Within harmonic transition-state theory on rev-vdW-DF2, the elementary step Si₂H₆_ad → 2 SiH₃_ad on Si-terminated Mo₃Si(110) (remark: this method missed its lab check on barriers; an adsorbate has partly split; an earlier saddle may be higher) is found to have a log10 of the forward rate constant in s⁻¹ (200 °C) of 11.5, a log10 of the forward rate constant in s⁻¹ (300 °C) of 11.7 and a log10 of the forward rate constant in s⁻¹ (400 °C) of 11.8.
Within harmonic transition-state theory on optB88-vdW//rev-vdW-DF2, Ti(CH₂)Cl₃(ads) → TiCl₃(ads) + CH₂(ads) on mixed-terminated (N/Ti) TiN(100) (remark: the same calculation in rev-vdW-DF2 missed its lab check on barriers; an earlier saddle may be higher) is found to have a log10 of the forward rate constant in s⁻¹ (200 °C) of -8.9, a log10 of the forward rate constant in s⁻¹ (300 °C) of -5.1, a log10 of the forward rate constant in s⁻¹ (400 °C) of -2.4 and a log10 of the backward rate constant in s⁻¹ (300 °C, per site at unit coverages) of 8.2.
the elementary step Mo(cyclo[CCHCHCHCH])(CO)₂(NO)(ads) → Mo(CO)₂(NO)(ads) + cyclo[CCHCHCHCH](ads) on the Mo(111) surface was studied in harmonic transition-state theory on optB88-vdW//rev-vdW-DF2 (remark: the same calculation in rev-vdW-DF2 missed its lab check on barriers; the barrier may be far too high, as the path may not begin at the reactant's lowest pose; no saddle was found on the path), where its log10 of the forward rate constant in s⁻¹ (200 °C) equals 10.4, its log10 of the forward rate constant in s⁻¹ (300 °C) equals 11.2, its log10 of the forward rate constant in s⁻¹ (400 °C) equals 11.8 and its log10 of the backward rate constant in s⁻¹ (300 °C, per site at unit coverages) equals 4.4.
the reaction CH3C* → CH3* + C* on Si-terminated NiSi2(111) was studied in harmonic transition-state theory on RPBE//rev-vdW-DF2 (remark: a stray imaginary mode, so a lower structure may lie near), where its log10 of the forward rate constant in s⁻¹ (200 °C) equals -8.6, its log10 of the forward rate constant in s⁻¹ (300 °C) equals -4.6, its log10 of the forward rate constant in s⁻¹ (400 °C) equals -1.9 and its log10 of the backward rate constant in s⁻¹ (300 °C, per site at unit coverages) equals -2.6.
Within harmonic transition-state theory on rev-vdW-DF2, WOF* → WF* + O* on the Si-terminated tetragonal WSi₂(112) surface (remark: this method missed its lab check on barriers) is found to have a log10 of the forward rate constant in s⁻¹ (200 °C) of -0.2, a log10 of the forward rate constant in s⁻¹ (300 °C) of 2.2 and a log10 of the forward rate constant in s⁻¹ (400 °C) of 3.8.
Within harmonic transition-state theory on RPBE//rev-vdW-DF2, the reaction TiCpCl3* + Al* → TiCpCl2* + AlCl* on Al-terminated Al3Ti(110) (remark: a lower path, on which other bonds change too, may exist; a lower minimum lies just before the saddle) is found to have a log10 of the forward rate constant in s⁻¹ (200 °C, per site at unit coverages) of 0.8, a log10 of the forward rate constant in s⁻¹ (300 °C, per site at unit coverages) of 2.7 and a log10 of the forward rate constant in s⁻¹ (400 °C, per site at unit coverages) of 4.1.
N(CH₃)₃ loss from AlH₃(N(CH₃)₃)* to give AlH₃* + N(CH₃)₃* on copper (111) was studied in harmonic transition-state theory on RPBE//rev-vdW-DF2 (remark: it probably has a faster way to split), where its log10 of the forward rate constant in s⁻¹ (200 °C) equals 7.0, its log10 of the forward rate constant in s⁻¹ (300 °C) equals 8.1, its log10 of the forward rate constant in s⁻¹ (400 °C) equals 9.0, its log10 of the backward rate constant in s⁻¹ (300 °C, per site at unit coverages) equals 13.1 and its log10 of the reaction probability per collision from the gas (300 °C) equals -4.5.
the elementary step *SiH₂F → *SiHF + *H on tetragonal-phase MoSi₂(110) with mixed Mo/Si termination was studied in harmonic transition-state theory on RPBE//rev-vdW-DF2, where its log10 of the forward rate constant in s⁻¹ (200 °C) equals 9.6, its log10 of the forward rate constant in s⁻¹ (300 °C) equals 10.2, its log10 of the forward rate constant in s⁻¹ (400 °C) equals 10.7 and its log10 of the backward rate constant in s⁻¹ (300 °C, per site at unit coverages) equals 9.4.